Calculations on a Ga substitutional neighboring interstitial C in diamond cubic Si (net spin 0 μB at charge +1 and 1 μB at charge 0, in a metastable form at charge +1) with HISS + one-dimensional multiphonon theory with HSE06 coupling (remark: one charge would lose its carrier to a band; such values missed their lab check badly, and real capture can be far faster) yield a direct multiphonon capture cross-section at 300 K (hole capture at charge 0) of 1.8e-17 cm².
With scalar-relativistic r2SCAN, we obtain for an isolated pair of neutral Na and Zn atoms (lowest electronic state found, positive if the Zn end is positive) a dipole moment (1.6 Å apart) of 0.71 D, a dipole moment (1.8 Å apart) of 0.39 D, a dipole moment (2 Å apart) of -0.01 D, a dipole moment (2.2 Å apart) of -0.40 D, a dipole moment (2.4 Å apart) of -0.71 D and a dipole moment (2.6 Å apart) of -0.93 D.
With r2SCAN+rVV10, we obtain for Zn-Si co-doped wurtzite AlN with 8.33% Zn and 8.33% Si on the cation sites ((0001) film at -1% biaxial strain, one quasi-random Al40Zn4Si4N48 cell) an effective coordination number of N of 3.9 and a mean bond length of N of 1.869 Å.
With r²SCAN, we obtain for a Zn atom (bonded to 3 O and 1 H; to 4 O without the defect; 2.14 Å from the defect) at an O vacancy holding one H (charge +1; as H on metal; the missing O was bonded to 1 Ga and 3 Zn; nearest metals Ga at 1.7 Å, Zn at 2.0 Å, Zn at 2.3 Å, Zn at 2.6 Å and Ga at 3.8 Å) in amorphous InGaZnO4 with a low mass density of 4.75 g cm⁻³ (remark: not checked against measurements; a learned potential made the glass; without the cell's charged background, about 0.2 eV higher per unit of positive charge; with the core hole its sign may differ) an initial-state Zn 1s binding-energy shift (relative to its element's mean in the defect-free film) of 0.69 eV and an initial-state Zn 1s binding-energy shift (relative to the same atom without the defect) of 1.04 eV.